## Ca2ISb (space group R-3m)
r²SCAN results
remark: without LO-TO splitting
highest-frequency Γ mode without LO–TO splitting: 207 cm⁻¹

## ScAu4 (space group I4/m), +2.4% uniaxial strain along [110], other dimensions held
r²SCAN results
remark: without LO-TO splitting
highest-frequency Γ mode without LO–TO splitting: 207 cm⁻¹

## Ag3O4Sb (space group P-43n), +2% axial strain along [110] at fixed cross-section
GGA-PBEsol results
remark: without LO-TO splitting
highest-frequency Γ mode without LO–TO splitting: 630 cm⁻¹

## δ′-NbN (space group P63/mmc), at 10 GPa
GGA-PBEsol results
remark: without LO-TO splitting
highest-frequency Γ mode without LO–TO splitting: 690 cm⁻¹

## K2TlCl3 (space group Immm), +1.5% biaxial strain in the (100) plane, other dimensions held
SevenNet-0 (machine-learned potential) results
remark: without LO-TO splitting
highest-frequency Γ mode without LO–TO splitting: 125 cm⁻¹

## InIrRhTi (space group I-4m2)
MACE-MPA-0 (machine-learned potential) results
remark: without LO-TO splitting
highest-frequency Γ mode without LO–TO splitting: 228 cm⁻¹

## Al3BMo8 (space group P422)
HSE results
remark: without LO-TO splitting
highest-frequency Γ mode without LO–TO splitting: 562 cm⁻¹

## InMg3Ni2Rh2 (space group Fmmm), -1.5% isotropic strain within the (100) plane
GGA-PBEsol results
remark: without LO-TO splitting
highest-frequency Γ mode without LO–TO splitting: 356 cm⁻¹

## SrAgBi (space group P63mc), on the lattice of CaAgBi
GAM results
remark: doubtful: it relaxed to a cell whose proportions differ from the given one's by over 8%; without LO-TO splitting
highest-frequency Γ mode without LO–TO splitting: 151 cm⁻¹

## Mo5Ta3 (space group Cmmm)
EAM (force field) results
remark: without LO-TO splitting
highest-frequency Γ mode without LO–TO splitting: 252 cm⁻¹

## TeZr (space group P4/nmm)
GGA-PBEsol results
remark: without LO-TO splitting
highest-frequency Γ mode without LO–TO splitting: 186 cm⁻¹

## Ag2Mn (space group P4/nmm)
HSE results
remark: not the ground state; doubtful; without LO-TO splitting
highest-frequency Γ mode without LO–TO splitting: 189 cm⁻¹